First-principles data

Q: What does DFT (PBEsol) give for HfZr3O8 (space group Pmm2) (-2.4% uniaxial strain along [010])?
A: The reciprocal of the direction-averaged inverse hole effective mass is 1.152 m_e, the strain energy is 5.077 meV per atom and the uniaxial stress (+ tensile, − compressive) is -6.004 GPa.

Task: estimate the DFT (PBE) result for Li4OS (space group P-43m).
Answer: reciprocal of the direction-averaged inverse hole effective mass 1.756 m_e